When gaseous SnMeBr3 (name: tribromo(methyl)tin) is calculated with r2SCAN-D4//ωB97X-D3(BJ) (remark: not checked against measurements), the vertical ionisation energy (VIE) is 9.89 eV, the adiabatic ionization energy is 9.65 eV, the electron affinity at the fixed neutral geometry is 0.72 eV, the electron affinity E(optimized neutral) − E(optimized anion) is 2.10 eV and the vertical detachment energy of the anion is 3.06 eV.

When a chlorine dopant on a nitrogen site (Cl_N) in wurtzite aluminum nitride (charge -1, spin 1/2, about Cs symmetry, nucleus: Al with 4 N at 1.92 to 2.03 Å, 2.69 Å from the atom with the most spin) is calculated with PBEsol on HSE06 geometries (remark: the sign means little, as η is near 1), the aluminum-27 nuclear quadrupole coupling eQV_zz/h is -1.93 MHz.